DFT results

compound & space group & case & theory & result \\
\hline
HgSiSe & P3m1 & - & WC & density of states within about 0.2 eV of the Fermi energy 0.302 states/eV per atom; mean magnitude of the group velocity on the Fermi surface 8.020 10⁵ m/s \\
Li$_{3}$AgLu$_{4}$S$_{8}$ & P$\bar{3}$m1 & - & DFT (r2SCAN) & mass density 5.646 g cm⁻³; mean nearest-neighbour (NN) spacing 2.691 Å; cell length a 7.582 Å; length of lattice vector c 6.410 Å; ⟨d$_{NN}$⟩ (S site, 6-fold coordination) 2.713 Å \\
VRh & Pmma & with the lattice vectors of NbRh & DFT (r2SCAN) & total magnetic moment per atom 0.84 μB/atom \\
ThCuPO & P4/nmm & - & hybrid DFT (HSE06) & theoretical band-gap energy 0.00 eV \\